First-principles data

At the r2SCAN + harmonic transition-state theory level, Br hopping between interstitial positions in iridium silicide (IrSi) in Pnma (at rest Br takes a site of Si and pushes that atom out, in the fastest direction, along [010]) (remark: not checked against measurements; the lowest interstitial has a host atom off its site, which may take a high barrier to reach; the small cell strains the interstitial, raising its energy; the small cell strains the saddle, raising its energy; most of the impurity would be trapped at vacancies, so a measured diffusivity would be lower) shows a log₁₀ D (D in m²/s) at 100 °C of -27.8, a log₁₀ D (D in m²/s) at 400 °C of -18.7, a log₁₀ D (D in m²/s) at 800 °C of -14.5, an activation energy for diffusion from the Arrhenius slope at 400 °C of 1.51 eV and a log₁₀[D₀/(m² s⁻¹)] at 400 °C of -7.4.

According to r2SCAN ΔSCF on r2SCAN+rVV10 geometries, a C atom (bonded to O and Mo, and to N of the surface; one of 2 alike) of intact adsorbed Mo(CO)6 on bare β-Si₃N₄ (0001) surface (coverage 0.67 per nm²) (remark: not checked against measurements; the surface is metastable, as it has a lower form; at best metastable, as a reacted form is lower) has an initial-state part of the C 1s shift (relative to C bonded to O and Mo in gaseous hexacarbonylmolybdenum) of 0.77 eV.

According to LAK on r2SCAN geometries, an O atom (bonded to 2 In and 1 Zn; 3.74 Å from the defect) at an O vacancy with one H 2.9 Å away (charge -1; as H on metal; the missing O was bonded to 1 In and 2 Ga; the metals nearest to the vacant site are Ga at 1.4 Å, Ga at 1.6 Å, In at 2.2 Å, Ga at 2.8 Å and Ga at 3.5 Å) in amorphous In-Ga-Zn oxide (In:Ga:Zn = 2:3:1) (remark: such values missed their lab check; a learned potential made the glass; metals trap two of the electrons, and in HSE06 such forms are almost never as stable as charge +1) has a C_Q (e²qQ/h) of ¹⁷O of 2.98 MHz.

At the rev-vdW-DF2 level, the reaction Rh(CH2CHCH2)(CO)2* → Rh(CH2CHCH)(CO)2* + H* on Rh(211) precovered with 7.5 NH per nm² (1.07 nm² cell) (remark: the layer rearranges into a higher form than its reference, and a lower one may exist) shows a dTS(C-H), breaking bond of 1.67 Å, an absolute value of the transition-state imaginary frequency, frozen slab of 575 cm-1, a Bader charge on the adsorbate in the transition state (net) of -0.57 e and an E_ZPE(TS) − E_ZPE(IS) of -0.12 eV.